Calculated properties

| compound | symmetry | case | functional | remark | ionization energy [eV] |
|---|---|---|---|---|---|
| Ga₈Te₃Se₅ | Cm, monoclinic | 2D sheet, 1L | HISS | doubtful | 6.3 |
| InSbSe₃ | - | Ti_In in a sheet, 1 of 4 replaced | HISS | doubtful | 5.9 |